Calculated properties

InAlS2 in C2/m; r2SCAN+SOC; N(E) within ~0.4 eV of E_F: 0.055 states/eV per atom
ordered PdSe₀.₂₅S₁.₇₅ in P3m1; rev-vdW-DF2; N(E) within ~0.4 eV of E_F: 0.337 states/eV per atom
CrSnS₂ in P1̄, N_S, 1-in-16 replacement; r2SCAN (remark: doubtful: the result may owe much to the strain of another method's geometry); N(E) within ~0.4 eV of E_F: 0.247 states/eV per atom; net spin magnetisation per cell: 0.066 μB; maximum site-projected spin moment: 2.595 μB
CaMgAl in P6̄2m, Ge_Al (next to 6 Ca and 3 Mg), 1-in-9 replacement; PBEsol; N(E) within ~0.4 eV of E_F: 0.474 states/eV per atom
ordered Ta₀.₁₂₅Nb₀.₈₇₅ in I4/mmm, neutral Nᵢ, 32-atom host supercell; HSE06; N(E) within ~0.4 eV of E_F: 1.033 states/eV per atom
FeNi₇ in P4/mmm, neutral V_Ni (site 1 of 3), 32-atom host supercell; r2SCAN; N(E) within ~0.4 eV of E_F: 0.933 states/eV per atom; spin polarization P close to the Fermi level: -69.23 %; net spin magnetisation per cell: 31.3 μB; maximum site-projected spin moment: 3.200 μB
Hf3S2SeTe3 in Cm, Bi substituting for Hf (next to 2 S, 1 Se and 3 Te), 1 in 9; rVV10; N(E) within ~0.4 eV of E_F: 0.212 states/eV per atom
Au₂Cu₃InSn₆ in R3̄, neutral V_Cu (next to 1 Au, 1 In and 6 Sn), 24-atom host supercell; PBEsol; N(E) within ~0.4 eV of E_F: 0.394 states/eV per atom
SrNbO₃ in R3̄c, neutral V_Nb, 40-atom host supercell; HSE06 (remark: doubtful); N(E) within ~0.4 eV of E_F: 0.104 states/eV per atom
CePtZn in Pnma; PBEsol; N(E) within ~0.4 eV of E_F: 2.979 states/eV per atom; maximum site-projected spin moment: 0.009 μB; spin polarization P close to the Fermi level: 6.52 %
Sr5Ge3 in I4/mcm, As substituting for Ge (9-fold site), 1 in 12; PBEsol (remark: doubtful: it relaxed to a cell whose proportions differ from the given one's by over 8%); N(E) within ~0.4 eV of E_F: 0.425 states/eV per atom
Ru₂Co₂PtAl₅ in P4mm; PBEsol; N(E) within ~0.4 eV of E_F: 0.506 states/eV per atom; spin polarization P close to the Fermi level: 0.90 %; maximum site-projected spin moment: 0.236 μB
Ge₄C in R3̄m, Al_Ge (site 3 of 4), 1-in-24 replacement; r2SCAN; N(E) within ~0.4 eV of E_F: 0.090 states/eV per atom
MgV₂O₄ in I4₁/amd, Ta_Mg, 1-in-4 replacement; HSE06 (remark: not the ground state; doubtful: the cell's symmetry or starting geometry may have kept it from a lower structure); N(E) within ~0.4 eV of E_F: 0.058 states/eV per atom
HfNi₄Al₃ in P4/mmm, neutral Al_Hf, 32-atom host supercell; r2SCAN+SOC; N(E) within ~0.4 eV of E_F: 0.482 states/eV per atom
TiNb₂Cu in P4mm; PBEsol; N(E) within ~0.4 eV of E_F: 1.000 states/eV per atom